DFT (PBEsol) gives orthorhombic CoFeNi (space group Amm2, No. 38) ((001) biaxial strain, ε = -1.5%) a density of states within about 0.2 eV of the Fermi energy of 0.977 states/eV per atom, a spin polarization around the Fermi energy of -44.43 %, a maximum local spin moment of 2.326 μB and a mean in-plane stress σ_∥ (positive = tensile) of -4.693 GPa.